First-principles data

orthorhombic BaPb₂F₆ (Immm), element: F, temperature: 800, vacancies: 0 by PET-MAD corrected by r2SCAN+U, by classical dynamics (remark: from a line fitted to a curved Arrhenius plot) -> activation energy of fluorine self-diffusion in the defect-free crystal from molecular dynamics with a DFT-corrected interatomic potential 0.42 eV